| Formula | Symmetry | System | experiment | Method | Remark | Result |
|---|---|---|---|---|---|---|
| tetragonal MnPd$_{6}$Bi | #123 | $\mathrm{Pt_{Pd}}$ (next to 2 Bi, 2 Mn and 8 Pd), substituted fraction x = 1/24 | - | r2SCAN meta-GGA | - | a 4.010 Å; unit-cell edge length c 7.983 Å; avg. dopant–NN distance (12 neighbors) 2.832 Å; volume change per atom 0.055 % |
| orthorhombic Ga$_{5}$NP$_{4}$ | #44 | - | - | r2SCAN meta-GGA | - | V/N 18.2 Å³/atom |
| Sc2RuNi | P4/mmm | (110) surface, 9.0 Å film | - | r2SCAN meta-GGA | - | electronic DOS in a window of about ±0.2 eV centered on the Fermi energy 0.743 states/eV per atom |
| L12 NbRu$_{3}$ | - | - | - | GGA-PBEsol | - | formation energy per atom -0.13 eV/atom |
| tetragonal La$_{2}$Y$_{4}$Sn$_{3}$O$_{2}$ | #139 | $\mathrm{Y_{Sn}}^{×}$ (9-fold site), 33-atom supercell | - | WC | - | electronic DOS in a window of about ±0.4 eV centered on the Fermi energy 0.585 states/eV per atom |
| Sr5AgZn4 | P4/mmm | (101) surface, 3.7 Å film | - | HISS | doubtful: it includes the strain energy of another functional's geometry | surface energy σ 0.66 J m⁻² |
| Ti2WTa2C5 | R-3m | neutral Ta vacancy, 40-atom cell | - | rMS-RPBEl | - | electronic DOS in a window of about ±0.4 eV centered on the Fermi energy 0.256 states/eV per atom |
| Nd2CN2O2 | P-3m1 | - | - | PBEsol+SOC | - | maximum local spin moment 2.790 Bohr magnetons; largest orbital moment magnitude on any atom 2.344 Bohr magnetons |
| PdAl5 | I4/mcm | - | - | AM05 | - | electronic DOS in a window of about ±0.4 eV centered on the Fermi energy 0.275 states/eV per atom |
| tetragonal LaCuAlSi$_{2}$ | #119 | $\mathrm{V_{Al}}^{×}$, 25-atom supercell, elemental reference states | - | DFT-LDA | doubtful: it includes the strain energy of another functional's geometry | formation enthalpy 0.80 eV |
| HfCrS2Te2 | P2/m | - | - | r2SCAN+rVV10 | doubtful: the k-mesh, or the interpolation on it, may be too coarse | electronic DOS in a window of about ±0.2 eV centered on the Fermi energy 0.374 states/eV per atom; degree of spin polarisation around E$_{F}$ 43.82 % |
| tetragonal YbFe$_{2}$Ge$_{2}$ | #139 | - | - | HISS | - | electronic DOS in a window of about ±0.2 eV centered on the Fermi energy 0.453 states/eV per atom; degree of spin polarisation around E$_{F}$ -17.35 % |
| tetragonal ZrIr$_{2}$Pd | #123 | - | - | HSE06 hybrid DFT | - | electronic DOS in a window of about ±0.4 eV centered on the Fermi energy 0.519 states/eV per atom |
| monoclinic Sc$_{2}$Zr$_{2}$O$_{7}$ | #12 | (010) facet, film thickness 13.3 Å | - | HLE17 | - | computed E$_{g}$ (direct) 4.030 eV |
| triclinic Ag$_{2}$VAsO$_{6}$ | #2 | $\mathrm{Ti_{V}}$, substituted fraction x = 1/4 | - | GGA-PBEsol | - | net spin magnetisation per cell 0.958 Bohr magnetons; maximum local spin moment 0.113 Bohr magnetons |
| Pd2AgSn2 | P-3m1 | (10-10) surface, 3.9 Å film | - | GGA-PBEsol | - | surface energy σ 1.32 J m⁻² |
| monoclinic MgZn$_{2}$HgSTe$_{3}$ | #6 | - | - | MACE-MPA-0 (machine-learned potential) | - | shear modulus (VRH average) 16.49 GPa; E$_{Hill}$ 43.67 GPa; maximum zone-centre phonon frequency ω$_{max}$ of the modelled cell 296.3 cm-1; alloy formation enthalpy from the Pm parent compounds MgZn$_{3}$STe$_{3}$ and MgHg$_{3}$STe$_{3}$ -0.402 meV atom⁻¹; isotropic Poisson ratio (VRH) 0.324; v$_{L}$ (polycrystal) 3.457 km s⁻¹ |
| tetragonal Rb$_{2}$N$_{3}$I | #127 | - | - | TPSSh | - | computed largest eigenvalue gap in the neighborhood of the Fermi level 4.896 eV; computed ε(lowest unoccupied) − ε(highest occupied) 4.896 eV |
| Sr4SbBr5 | C2/m | - | - | GGA-PBEsol | - | bulk modulus B$_{0}$ 14 GPa |
| cubic Ba$_{2}$ScSnO$_{6}$ | #225 | $\mathrm{Hf_{Sn}}$, substituted fraction x = 1/4 | - | r2SCAN meta-GGA | - | a 8.329 Å; avg. dopant–NN distance (6 neighbors) 2.074 Å; volume change per atom 0.452 % |
| molybdenum ditelluride | - | $\mathrm{Al_{Mo}}$ in a sheet, substituted fraction x = 1/12 | - | r2SCAN+D3(BJ)-ATM | - | ionisation energy 5.00 eV |
| monoclinic ordered CaBr$_{1.5}$Cl$_{0.5}$ | #6 | $\mathrm{Cu_{Ca}}$ (next to 5 Br and 1 Cl), substituted fraction x = 1/8 | - | GGA-PBEsol | - | substitution energy 6.03 eV |
| orthorhombic LaBiAl$_{2}$O$_{6}$ | #44 | $\mathrm{P_{O}}$ (site 2 of 3), with 2.78% phosphorus | - | r2SCAN+D3(BJ) | - | net spin magnetisation per cell 1 Bohr magnetons; maximum local spin moment 0.258 Bohr magnetons |
| orthorhombic Ti$_{3}$Co | #44 | - | - | vdW-DF3-opt2 | - | electronic DOS in a window of about ±0.2 eV centered on the Fermi energy 1.147 states/eV per atom; avg. Fermi velocity v$_{F}$ 1.799 10⁵ m/s |
| BaMg2Bi2 | Fmmm | - | - | HSE06 hybrid DFT | - | computed band gap 0.59 eV |
| AgIn2AsSe2 | I-4m2 | (100) surface, 10.7 Å film | - | r2SCAN meta-GGA | - | workfunction 4.69 eV |
| monoclinic Mo$_{2}$PtPd$_{6}$ | #12 | (100) facet, film thickness 11.0 Å | - | WC | doubtful: it includes the strain energy of another functional's geometry | surface energy σ 2.10 J m⁻² |
| tetragonal LaNiBN | #129 | (100) facet, film thickness 5.6 Å | - | WC | doubtful: it includes the strain energy of another functional's geometry | surface energy σ 1.94 J m⁻² |
| Ga2AlB2P5 | Cm | - | - | GGA-PBEsol | - | electron effective mass m* 0.35 m0 |
| orthorhombic silver aluminate | #33 | $\mathrm{Cd_{Al}}$, substituted fraction x = 1/8 | undoped AgAlO2 (orthorhombic β, Pna21): band gap 2.95 eV | MGGAC | doubtful: a missing or small moment may come from starting with too little spin, or none | computed largest eigenvalue gap in the neighborhood of the Fermi level 1.093 eV |
| tetragonal Ta$_{2}$MoZn$_{2}$ | #127 | - | - | PET-OMAD-S (machine-learned potential) | - | formation energy per atom 0.08 eV/atom |
| tetragonal NbAu$_{2}$Ag | #123 | - | - | PBEsol+DMFT | - | computed band gap 0.00 eV |